Q: What does r²SCANh give for triclinic Ag₂MnCO₂F₅ [P1̄, triclinic]?
A: The theoretical band gap is 3.1 eV.

Q: What does HSE06 hybrid DFT give for orthorhombic SrCaTa₂O₆ [Pmc2₁, orthorhombic]?
A: The theoretical band gap is 0.0 eV.

Task: estimate the r²SCAN+rVV10 result for tetragonal TiP₂ [P4/nmm, tetragonal].
Answer: theoretical band gap 0.0 eV

Q: What does DD-r²SCANH give for cubic AlN [Pm3̄n, cubic]?
A: The theoretical band gap is 5.0 eV.
In the lab, AlN (2H, P63mc) shows a band gap of 6.2 eV (direct).